First-principles data

compound & symmetry & theory & hole mass (at 6° from c) [m_e] & hole mass (at 12° from the normal to the bc plane) [m_e] \\
\hline
C16H12O5S & P-1 & r²SCAN+rVV10 & 2.6 & 4.3 \\